DFT results

isolated Mo⁰–Ta⁰ atom pair, lowest state identified, spin-unrestricted SCF by scalar-relativistic r2SCAN (remark: spin-contaminated, so the true ground state's may differ) => net number of unpaired spins at a separation of 2 Å 1
isolated Y⁰–La⁰ atom pair, lowest state identified, spin-unrestricted SCF by scalar-relativistic Hartree-Fock (remark: unlike r2SCAN's) => net number of unpaired spins at a separation of 0.45 Å 2, net number of unpaired spins at a separation of 2 Å 6, net number of unpaired spins at a separation of 2.2 Å 6, net number of unpaired spins at a separation of 2.4 Å 6
isolated K⁰–Rh⁰ atom pair, lowest state identified, spin-unrestricted SCF by scalar-relativistic r2SCAN => net number of unpaired spins at a separation of 0.25 Å 2, net number of unpaired spins at a separation of 0.3 Å 2, net number of unpaired spins at a separation of 0.35 Å 4, net number of unpaired spins at a separation of 0.4 Å 2, net number of unpaired spins at a separation of 0.45 Å 0.00, net number of unpaired spins at a separation of 0.5 Å 0.00
isolated Ca⁰–Bi⁰ atom pair, lowest state identified, spin-unrestricted SCF by scalar-relativistic r2SCAN => net number of unpaired spins at a separation of 0.7 Å 3, net number of unpaired spins at a separation of 0.8 Å 3, net number of unpaired spins at a separation of 0.9 Å 3, net number of unpaired spins at a separation of 1 Å 1, net number of unpaired spins at a separation of 1.1 Å 1, net number of unpaired spins at a separation of 1.2 Å 1
isolated Cr⁰–Bi⁰ atom pair, lowest state identified, spin-unrestricted SCF by scalar-relativistic MP2 (remark: less sure, as one determinant describes the pair poorly; unlike r2SCAN's) => net number of unpaired spins at a separation of 1.2 Å 1
isolated Ne⁰–Na⁰ atom pair, lowest state identified, spin-unrestricted SCF by scalar-relativistic Hartree-Fock (remark: unlike r2SCAN's) => net number of unpaired spins at a separation of 0.6 Å 3
isolated C⁰–O⁰ atom pair, lowest state identified, spin-unrestricted SCF by scalar-relativistic ωB97M-V (remark: unlike r2SCAN's) => net number of unpaired spins at a separation of 0.05 Å 0.00, net number of unpaired spins at a separation of 0.25 Å 0.00, net number of unpaired spins at a separation of 0.3 Å 0.00
an isolated pair of neutral Ni and Ge atoms, lowest electronic state found, spin-unrestricted by scalar-relativistic CCSD(T) (remark: unlike r2SCAN's) => net number of unpaired spins at a separation of 0.8 Å 0.00, net number of unpaired spins at a separation of 1.2 Å 0.00, net number of unpaired spins at a separation of 1.3 Å 0.00
isolated Zn⁰–Se⁰ atom pair, lowest state identified, spin-unrestricted SCF by scalar-relativistic r2SCAN => net number of unpaired spins at a separation of 0.25 Å 2, net number of unpaired spins at a separation of 0.3 Å 0.00, net number of unpaired spins at a separation of 0.35 Å 0.00, net number of unpaired spins at a separation of 0.4 Å 0.00, net number of unpaired spins at a separation of 0.45 Å 4, net number of unpaired spins at a separation of 0.5 Å 2
isolated Fe⁰–Co⁰ atom pair, lowest state identified, spin-unrestricted SCF by scalar-relativistic ωB97M-V (remark: unlike r2SCAN's) => net number of unpaired spins at a separation of 0.5 Å 1, net number of unpaired spins at a separation of 1.4 Å 3
an isolated pair of neutral Rb atoms, lowest electronic state found, spin-unrestricted by scalar-relativistic r2SCAN => net number of unpaired spins at a separation of 2.2 Å 0.00, net number of unpaired spins at a separation of 2.4 Å 0.00, net number of unpaired spins at a separation of 2.6 Å 0.00, net number of unpaired spins at a separation of 2.8 Å 0.00, net number of unpaired spins at a separation of 3 Å 0.00, net number of unpaired spins at a separation of 3.25 Å 0.00
an isolated pair of neutral Hf and Ir atoms, lowest electronic state found, spin-unrestricted by scalar-relativistic r2SCAN => net number of unpaired spins at a separation of 0.45 Å 1, net number of unpaired spins at a separation of 0.5 Å 1, net number of unpaired spins at a separation of 0.7 Å 3, net number of unpaired spins at a separation of 0.8 Å 3, net number of unpaired spins at a separation of 0.9 Å 3, net number of unpaired spins at a separation of 1 Å 1
isolated Ne⁰–Hf⁰ atom pair, lowest state identified, spin-unrestricted SCF by scalar-relativistic LDA (remark: unlike r2SCAN's) => net number of unpaired spins at a separation of 1.4 Å 2, net number of unpaired spins at a separation of 1.5 Å 2, net number of unpaired spins at a separation of 1.6 Å 2
isolated Ca⁰–In⁰ atom pair, lowest state identified, spin-unrestricted SCF by scalar-relativistic r2SCAN => net number of unpaired spins at a separation of 1.2 Å 3, net number of unpaired spins at a separation of 1.3 Å 1, net number of unpaired spins at a separation of 1.4 Å 1, net number of unpaired spins at a separation of 1.5 Å 3, net number of unpaired spins at a separation of 1.6 Å 3, net number of unpaired spins at a separation of 1.8 Å 3
isolated K⁰–Os⁰ atom pair, lowest state identified, spin-unrestricted SCF by scalar-relativistic r2SCAN => net number of unpaired spins at a separation of 0.7 Å 1, net number of unpaired spins at a separation of 0.8 Å 1, net number of unpaired spins at a separation of 0.9 Å 1, net number of unpaired spins at a separation of 1 Å 1, net number of unpaired spins at a separation of 1.1 Å 1, net number of unpaired spins at a separation of 1.2 Å 1
isolated C⁰–Ge⁰ atom pair, lowest state identified, spin-unrestricted SCF by scalar-relativistic r2SCAN => net number of unpaired spins at a separation of 0.125 Å 0.00, net number of unpaired spins at a separation of 0.15 Å 0.00, net number of unpaired spins at a separation of 0.2 Å 0.00, net number of unpaired spins at a separation of 0.25 Å 0.00, net number of unpaired spins at a separation of 0.3 Å 0.00, net number of unpaired spins at a separation of 0.35 Å 0.00
isolated Mg⁰–Zr⁰ atom pair, lowest state identified, spin-unrestricted SCF by scalar-relativistic MP2 (remark: less sure, as one determinant describes the pair poorly; unlike r2SCAN's) => net number of unpaired spins at a separation of 2.4 Å 2
an isolated pair of neutral Te and Os atoms, lowest electronic state found, spin-unrestricted by scalar-relativistic LDA (remark: unlike r2SCAN's) => net number of unpaired spins at a separation of 0.6 Å 2, net number of unpaired spins at a separation of 1.8 Å 0.00
isolated C⁰–Pd⁰ atom pair, lowest state identified, spin-unrestricted SCF by scalar-relativistic r2SCAN => net number of unpaired spins at a separation of 1 Å 0.00, net number of unpaired spins at a separation of 1.1 Å 0.00, net number of unpaired spins at a separation of 1.2 Å 0.00, net number of unpaired spins at a separation of 1.3 Å 0.00, net number of unpaired spins at a separation of 1.4 Å 0.00, net number of unpaired spins at a separation of 1.5 Å 0.00
isolated K⁰–Fe⁰ atom pair, lowest state identified, spin-unrestricted SCF by scalar-relativistic MP2 (remark: unlike r2SCAN's) => net number of unpaired spins at a separation of 1.6 Å 3
isolated N⁰–I⁰ atom pair, lowest state identified, spin-unrestricted SCF by scalar-relativistic Hartree-Fock (remark: unlike r2SCAN's) => net number of unpaired spins at a separation of 0.6 Å 2
isolated He⁰–Hg⁰ atom pair, lowest state identified, spin-unrestricted SCF by scalar-relativistic r2SCAN => net number of unpaired spins at a separation of 1.4 Å 0.00, net number of unpaired spins at a separation of 1.5 Å 0.00, net number of unpaired spins at a separation of 1.6 Å 0.00, net number of unpaired spins at a separation of 1.8 Å 0.00, net number of unpaired spins at a separation of 2 Å 0.00, net number of unpaired spins at a separation of 2.2 Å 0.00
isolated Ge⁰–Sn⁰ atom pair, lowest state identified, spin-unrestricted SCF by scalar-relativistic LDA (remark: unlike r2SCAN's) => net number of unpaired spins at a separation of 0.4 Å 2, net number of unpaired spins at a separation of 2 Å 0.00
isolated Zn⁰–Xe⁰ atom pair, lowest state identified, spin-unrestricted SCF by scalar-relativistic CCSD(T) (remark: unlike r2SCAN's) => net number of unpaired spins at a separation of 0.6 Å 2, net number of unpaired spins at a separation of 0.7 Å 0.00